Task: estimate the r²SCAN result for ordered Ge₀.₅Si₀.₅ (space group P6₃mc, #186).
Answer: density ρ 3.93 g/cc, ΔE vs. competing phases 19 meV atom⁻¹ and atomisation energy per atom 4.25 eV/atom

Q: What does r²SCAN give for Hf₃SiO₈ (space group C2, #5)?
A: The cell volume per atom is 10.6 A^3/atom.

Task: estimate the r2SCAN+rVV10 result for the (110) surface of Cd3Si6As8 (space group P4332).
Answer: γ_surf 0.82 J/m2

Q: What does r²SCAN give for ordered K₀.₅Na₀.₅TaSi₂O₇(1 1 0) surface (space group Pc, #7) (remark: perhaps lowered by a distortion)?
A: The γ_surf is 1.46 J/m2.

Task: estimate the rev-vdW-DF2 result for LiGe₂As₂ (space group R-3m, #166).
Answer: cell volume per atom 20.2 A^3/atom

Q: What does Boltzmann equation in PET-MAD, on a structure that the potential relaxed and DFT didn't give for Au₃NbTe₃Se (space group R3m, #160) (temperature: 300)?
A: The average κL at room temperature (MLIP, BTE) is 1.11 W m-1 K-1, the maximum directional lattice thermal conductivity κ_lat at room temperature (BTE with MLIP force constants) is 1.15 W m-1 K-1, the smallest eigenvalue of κ_lat (ML potential, phonon BTE, T = 300 K) is 1.09 W m-1 K-1, the ratio of largest to smallest principal lattice thermal conductivity at room temperature from the phonon Boltzmann equation with a machine-learnt potential is 1.05, the directionally averaged lattice thermal conductivity κL of the isotopically pure crystal at room temperature from the phonon BTE with an ML potential is 1.12 W m-1 K-1 and the average phonon broadening relative to mode frequency at room temperature from the BTE with a machine-learning force field is 4.78 %.

Q: What does r²SCAN give for Hf₄CN₃ (space group I4/mmm, #139)?
A: The cell volume per atom is 11.8 A^3/atom.

Task: estimate the r²SCAN result for BeRh2O4 (space group Fd-3m).
Answer: net spin moment 0.00 μB per atom

Q: What does r²SCAN give for Y₃ScO₆(21-34) surface (space group R-3, #148)?
A: The IP is 4.80 eV.

Task: estimate the r2SCAN+rVV10 result for Bi₂PTe₃IBr₂(10-10) surface (space group P31m, #157).
Answer: γ_surf 0.49 J/m2

Q: What does r²SCAN give for GdAu3O6 (space group P-1)?
A: The theoretical electronic band gap is 0.95 eV.

Q: What does r2SCAN+U give for TaV₂O₆ (space group P4₁, #76)?
A: The cell volume per atom is 10.6 A^3/atom.

Q: What does r2SCAN+rVV10 give for delafossite CuTaN2 (space group R-3m)?
A: The net spin moment is 0.00 μB per atom.

Q: What does HSE06 give for Ge₇Se (space group Cmcm, #63)?
A: The theoretical Eg^dir is 0.11 eV, the density ρ is 5.08 g/cc and the ΔE vs. competing phases is 30 meV atom⁻¹.

Q: What does HSE06 give for LiInGaAsS2 (space group Imm2)?
A: The hole Fermi surface complexity factor (HSE06) is 7.4, the HSE06 hole effective mass along the lightest direction is 0.19 m₀, the HSE06 hole effective mass along the heaviest direction is 28.57 m₀, the minimum vertical separation between the two highest valence bands near the VBM (HSE06) is 0.31 eV, the assured hole Fermi surface complexity factor (HSE06) is 4.3 and the assured valence-band density of states effective mass at the HSE06 level is 1.29 m₀.

Q: What does r²SCAN give for Be₂Mn₂Al₃Rh₅Se₁₆ (space group P2, #3)?
A: The cell volume per atom is 20.0 A^3/atom.

Q: What does HSE06 give for AgPa₃N₄S₂ (space group I-4m2, #119)?
A: The cell volume per atom is 16.5 A^3/atom.

Task: estimate the r²SCAN result for Ti₂SiC MAX phase(0001) surface.
Answer: γ_surf 2.86 J/m2

Task: estimate the r2SCAN+rVV10 result for CsBe₂SbF₈(11-22) surface (space group P-3, #147).
Answer: γ_surf 0.18 J/m2

Q: What does r²SCAN give for MgSc₃Zr₂N₆ (space group C2/m, #12)?
A: The density ρ is 5.13 g/cc, the ΔE vs. competing phases is 6 meV atom⁻¹, the atomisation energy per atom is 6.47 eV/atom and the density of states at the Fermi energy is 0.13 per eV per atom.

Q: What does r2SCAN+rVV10 give for LuSc₅Au₆Sb₈ (space group I-4, #82)?
A: The elastic shear modulus is 40 GPa and the Young's modulus (Y) is 104 GPa.

Task: estimate the r²SCAN result for Al3O3(PO4) (space group P31m).
Answer: net spin moment 0.00 μB per atom

Task: estimate the HSE06 result for ordered Zr₀.₇₅Ti₀.₂₅OS (space group P4mm, #99).
Answer: E_f -2.50 eV/atom

Q: What does r2SCAN, harmonic give for LiTiO₂ (space group I4₁/amd, #141)?
A: The min ω_opt(Γ) (r2SCAN, < 0 if imaginary) is 133 cm^-1, the highest optical phonon frequency at the Gamma point calculated with r2SCAN without LO/TO splitting is 524 cm^-1, the lowest phonon frequency at cell-doubling wave vectors from r2SCAN (negative values denote imaginary modes) is 47 cm^-1, the r2SCAN most negative phonon frequency (0 if no imaginary modes) is 0 cm^-1, the phonon cutoff frequency from r2SCAN is 582 cm^-1 and the phonon DOS centroid (r2SCAN) is 387 cm^-1.

Q: What does r²SCAN give for Tc₆IrSi (space group P-6m2, #187)?
A: The cell volume per atom is 13.9 A^3/atom.

Q: What does r2SCAN+rVV10 give for In₃AsS₃ (space group Cm, #8)?
A: The BTE-calculated LTC along the a axis at room temperature using r2SCAN is 2.28 W m-1 K-1, the lattice contribution to the thermal conductivity along b at room temperature (Boltzmann transport, r2SCAN meta-GGA) is 3.72 W m-1 K-1, the c-axis phonon thermal conductivity κph at room temperature (Boltzmann transport equation, r²SCAN meta-GGA) is 1.63 W m-1 K-1, the cutoff MFP giving half of the total lattice thermal conductivity at room temperature by the BTE with the r2SCAN meta-GGA is 28.7 nm, the κL (avg., isotopically pure, 300 K, r2SCAN-BTE) is 2.48 W m-1 K-1 and the fractional four-phonon contribution to the inverse lifetime of heat-carrying phonons at room temperature from Boltzmann transport theory at the r2SCAN level is 35.0 %.

Q: What does r2SCAN+rVV10 give for NOF₃ (space group P2₁/c, #14)?
A: The net spin moment is 0.00 μB per atom.

Q: What does the bands' velocities (r2SCAN, with PBEsol's spin-orbit correction) give for Sc2HfN3 (space group P-3m1)?
A: The plasma frequency ωp (r²SCAN, with any spin-orbit correction) is 5.35 eV.

Q: What does r²SCAN give for NaCaTa₂O₆ (space group Pmn2₁, #31)?
A: The energy width ΔE of the transparent range above the lowest plasmon resonance is 3.14 eV, the hyperbolic bandwidth is 0.00 eV, the chroma is 24, the L* colour parameter is 17, the CIE a* is 13 and the CIE b* is -21.

Task: estimate the r2SCAN+rVV10 result for CsTaBr₆ (space group R-3, #148).
Answer: density ρ 5.02 g/cc, ΔE vs. competing phases 12 meV atom⁻¹ and atomisation energy per atom 3.61 eV/atom

Task: estimate the PBEsol result for Nb₂Ge (space group I4/mcm, #140).
Answer: logarithmic average phonon frequency ω_log 17.2 meV, intrinsic London penetration depth 75 nm, clean-limit coherence length 70 nm, relative width of the superconducting gap distribution on the Fermi surface 75 % and λ × mean-squared phonon energy 239 meV²

Task: estimate the r²SCAN result for TbGeO3F (space group Cmc21).
Answer: density ρ 7.31 g/cc and ΔE vs. competing phases 154 meV atom⁻¹